Crystal & Case & Functional & Isotropic part of the nitrogen-14 hyperfine tensor [MHz] & Dipolar hyperfine coupling T of ¹⁴N (A∥ = A_iso + 2T) [MHz] & CQ(¹⁴N) [MHz] & Local spin population from Voronoi analysis [electrons] \\
\hline
w-AlN & Sc-N pair (Sc(Al)–Nᵢ), charge +2, spin 1/2, about Cs symmetry, nucleus: N with 3 Al at 1.86 to 1.91 Å and 1 Sc at 2.02 Å, 2.8 Å from the atom with the most spin, mean of 2 alike & DD-PBE0 on HSE06 geometries & 1.59 & 1.11 & -1.08 & 0.017 \\